Calculated properties

compound & symmetry & system & functional & result \\
\hline
dimanganese arsenide & P4/nmm & - & SevenNet-l3i5 (machine-learned potential) & lowest Γ-point phonon frequency excluding acoustic modes (imaginary reported as negative) 83.12 1/cm \\
Fe2AlSi & P4/mmm & -1.2% biaxial strain in the (100) plane & DFT (PBEsol) & lowest Γ-point phonon frequency excluding acoustic modes (imaginary reported as negative) 223.4 1/cm \\
MgNb$_2$O$_5$ & Cmcm & on the lattice of MgTi2O5 & DFT (PBEsol) & lowest Γ-point phonon frequency excluding acoustic modes (imaginary reported as negative) -292.3 1/cm \\
Au$_2$AgZn & P4/mmm & - & AM05 & lowest Γ-point phonon frequency excluding acoustic modes (imaginary reported as negative) 68.04 1/cm \\
Na$_2$GeBr$_2$Cl$_2$ & Cmmm & - & AM05 & lowest Γ-point phonon frequency excluding acoustic modes (imaginary reported as negative) 30.47 1/cm \\
ordered PbS$_{0.25}$Se$_{0.5}$Te$_{0.25}$ & P2/m & -0.8% biaxial strain in the (001) plane & PET-OMat-S (machine-learned potential) & lowest Γ-point phonon frequency excluding acoustic modes (imaginary reported as negative) -47.87 1/cm \\
LaYGaIn & F-43m & - & HSE06 hybrid DFT & lowest Γ-point phonon frequency excluding acoustic modes (imaginary reported as negative) 119.1 1/cm \\
ScZn$_3$InO$_6$ & R3m & - & r2SCAN meta-GGA & lowest Γ-point phonon frequency excluding acoustic modes (imaginary reported as negative) 56.93 1/cm; one-third of the trace of the high-frequency dielectric tensor 4.184; orientationally averaged refractive index in the long-wavelength limit 2.045 \\
LuScIn$_2$N$_4$ & R-3m & - & PET-OMat-S+D3(BJ) (machine-learned potential) & lowest Γ-point phonon frequency excluding acoustic modes (imaginary reported as negative) 76.98 1/cm; average κ$_L$ at 300 K 9.057 W/(m K); lattice thermal conductivity perpendicular to the c axis at 300 K 10.32 W/(m K); lattice thermal conductivity parallel to c (300 K) 6.521 W/(m K); average κ$_L$ at 300 K (isotopically pure) 9.068 W/(m K) \\
ordered Ga$_{0.75}$Al$_{0.25}$As$_{0.5}$Sb$_{0.5}$ & P3m1 & - & DFT-LDA & lowest Γ-point phonon frequency excluding acoustic modes (imaginary reported as negative) 37.07 1/cm \\
ordered Zn$_{0.5}$Mg$_{0.5}$Se$_{0.25}$Te$_{0.75}$ & R3m & +2% uniaxial strain along [11-20] & PET-MAD-S 1.6 (machine-learned potential) & lowest Γ-point phonon frequency excluding acoustic modes (imaginary reported as negative) 28.70 1/cm \\
Ca$_2$PdAu & Fm-3m & - & r2SCAN meta-GGA & lowest Γ-point phonon frequency excluding acoustic modes (imaginary reported as negative) 54.66 1/cm \\